{"compound": "ordered W₀.₂₅Mo₀.₇₅N", "space_group": "P6̄m2", "system": "(112̄0)-oriented surface, t_film = 5.7 Å", "method": "PBEsol", "WF [eV]": 4.35}
{"compound": "As4 Mo1 Nb1", "space_group": "C2/m", "system": "(100)-oriented surface, t_film = 4.2 Å", "method": "PBE", "WF [eV]": 4.23}
{"compound": "Cu1 Se2", "space_group": "Pnnm", "system": "(110)-oriented surface, t_film = 7.9 Å", "method": "PBEsol", "WF [eV]": 5.16}
{"compound": "VSi2", "system": "(0001) film, about 11 Å thick, with Ti for the outermost V", "method": "LDA", "remark": "doubtful", "WF [eV]": 3.87}
{"compound": "Pb3 Se2 Te1", "space_group": "C2/m", "system": "(010)-oriented surface, t_film = 6.7 Å", "method": "PBE", "WF [eV]": 4.45}
{"compound": "GaSb", "space_group": "P4/mmm", "system": "(110) surface, 8.7 Å film", "experimental value": "GaSb (F-43m): work function = 4.76 eV (single crystal, (110) face, p-type)", "method": "PBE", "WF [eV]": 4.41}
{"compound": "Nd1 Rh2 Si2", "space_group": "I4/mmm", "system": "(100)-oriented surface, t_film = 4.1 Å", "method": "optB88-vdW", "WF [eV]": 3.98}
{"compound": "Pt2 Sn3", "space_group": "P6₃/mmc", "system": "(0001)-oriented surface, t_film = 6.5 Å", "method": "LDA", "WF [eV]": 4.14}
{"compound": "millerite (NiS)", "system": "(112̄0)-oriented surface, t_film = 18.8 Å", "method": "PBEsol", "WF [eV]": 5.25}
{"compound": "orthorhombic NiGe", "space_group": "Pnma", "system": "(100)-oriented surface, t_film = 5.3 Å", "method": "PBEsol", "WF [eV]": 4.52}
{"compound": "ordered Hf₀.₂₅Zr₀.₇₅O₂", "space_group": "Immm", "system": "(010)-oriented surface, t_film = 3.5 Å", "method": "PBEsol", "WF [eV]": 5.87}
{"compound": "ordered Sc₀.₈In₀.₂N", "space_group": "C2/m", "system": "(100)-oriented surface, t_film = 13.8 Å", "method": "PBE", "WF [eV]": 3.45}
{"compound": "NiAs-type SnCu", "space_group": "P6₃/mmc", "system": "(101̄0)-oriented surface, t_film = 3.5 Å", "method": "LDA", "WF [eV]": 4.53}
{"compound": "Mo1 S2 Se2 Ta1", "space_group": "Pm", "system": "2D sheet, number of layers: 1", "method": "PBE+D3(BJ)", "WF [eV]": 5.63}
{"compound": "Cr1 O2", "system": "(100)-cut slab, approx. thickness 9 Å, Se instead of the outermost O", "method": "PBEsol", "WF [eV]": 5.36}
{"compound": "Mo1 Si6 Ti2", "space_group": "C222", "system": "(001)-oriented surface, t_film = 6.5 Å", "method": "PBE", "WF [eV]": 3.70}